DFT results

## Ta₂YLaO₈ (No. 3), +1.2% (001) biaxial strain
DFT-PBEsol results
static dielectric constant κ: 19.1

## WNa₃O₃F₃ (No. 146)
DFT-PBEsol results
static dielectric constant κ: 6.5

## KLaS2 (R-3m)
DFT-PBEsol results
static dielectric constant κ: 12.6

## BiNa₂CsBr₆ (No. 146)
DFT-PBEsol results
static dielectric constant κ: 8.5

## RbNaBe2P2 (P4mm)
r²SCAN+D4 results
remark: doubtful
static dielectric constant κ: 11.1

## α-PbO2-type TiO₂
DFT (r2SCAN) results
static dielectric constant κ: 64.6
observed: TiO2 (phase not stated): static permittivity = 100 (same at 1 MHz)

## Sb2ScAlO6 (R3m)
DFT (r2SCAN) results
static dielectric constant κ: 13.0

## Mg₂Si₂PSb₃ (No. 5)
r²SCAN+D3(BJ) results
remark: doubtful
static dielectric constant κ: 12.2

## cubic double perovskite WZnBa₂O₆
DFT (r2SCAN) results
static dielectric constant κ: 31.9
observed: static permittivity = 29.1 (ceramic, at 6.8 GHz, sintered at 1330 C)

## Rb2ThAu2Te4 (C2/m)
DFT (r2SCAN) results
remark: doubtful
static dielectric constant κ: 11.7

## WSnK₂O₆ (No. 225)
DFT-PBEsol results
static dielectric constant κ: 19.7

## YAgSe2 (P-3m1)
DFT (r2SCAN) results
static dielectric constant κ: 21.9

## K2Rb2SeSO6 (P3m1)
DFT (r2SCAN) results
static dielectric constant κ: 7.4

## SiGeN₂ (No. 31)
DFT (r2SCAN) results
static dielectric constant κ: 8.7

## chalcopyrite ZnSiAs₂ (No. 122), pressure: 1.5 GPa
DFT (r2SCAN) results
static dielectric constant κ: 12.4

## ScAgFr₂Br₂Cl₄ (No. 139)
DFT (r2SCAN) results
static dielectric constant κ: 9.7

## SrHOCl (P63mc)
DFT (r2SCAN) results
static dielectric constant κ: 6.3

## NbInTlNaTe₄ (No. 23)
DFT-PBEsol results
remark: doubtful
static dielectric constant κ: 29.1

## IrNaS₂ (No. 156)
DFT-PBEsol results
remark: doubtful
static dielectric constant κ: 11.6

## AlSc₃O₆ (No. 148)
DFT (r2SCAN) results
static dielectric constant κ: 13.2

## PtSr₂H₄ (No. 139)
r²SCAN+D3(BJ) results
static dielectric constant κ: 14.0

## Ag2ScF5 (Immm), at 6 GPa
DFT-PBEsol results
static dielectric constant κ: 9.4

## NaRhS2 (P-3m1), +1% uniaxial strain along [11-20]
r²SCAN+D3(BJ)-ATM results
static dielectric constant κ: 11.9

## Ta₂BaO₆ (No. 12)
DFT (r2SCAN) results
static dielectric constant κ: 13.5
observed: Ta2BaO6 (phase not stated): static permittivity = 22 (film)